Calculated properties

lead titanate in No. 99, +1.2% biaxial strain in the (100) plane; LDA (remark: without LO-TO splitting); top optical phonon: 627 cm⁻¹ [experiment: unstrained PbTiO3 (tetragonal, P4mm): highest zone-centre phonon 794 cm⁻¹ (single crystal, A1(LO3) mode, Raman)]
CoFeMnPt in No. 47; r²SCAN+rVV10 (remark: doubtful: the average over energy may be far from the value at the Fermi level itself, and can even change the other way); density of states within about 0.4 eV of the Fermi level: 0.794 states/eV per atom
CdS4TeZn4 in No. 160; MACE-MPA-0 (machine-learned potential); energy of formation: -0.67 eV per atom
As2Ga3P in No. 8, +2.4% uniaxial strain along [001], other dimensions held; GLLB-SC; mean electron mass: 0.05 electron masses
Ga6SSe5, two-dimensional structure; PBE; computed smallest direct gap: 2.153 eV
Ge2S3Se5Sn2, two-dimensional structure, -1.2% biaxial strain in its plane; HSE06@PBE (remark: doubtful: the step to a band edge, which was taken from another method's bands, may not hold here); computed band gap: 0.92 eV
MnNiP2S6 in C2, -1.2% biaxial strain in the (001) plane; LDA; volume: 16.9 Å³ per atom
Ta4NbC5 in R-3m; SevenNet-0 (machine-learned potential); lowest optical phonon at the zone centre (negative if imaginary): 69.58 cm⁻¹